According to r²SCAN, rhombohedral NaTaN2 [R-3m, no. 166] has an electron band mass of 0.61 m_0.

According to PBEsol, orthorhombic Ga3BP3Bi [Amm2, no. 38] (remark: doubtful: the gap is so narrow that the bands may be inverted) has an electron band mass of 0.16 m_0.

At the mBJ level, rhombohedral ordered Cd0.25Zn0.75O [R3m, no. 160] shows an electron band mass of 0.33 m_0.

At the r2SCAN+rVV10 level, orthorhombic KLiSe [Pnma, no. 62] shows an electron band mass of 0.29 m_0.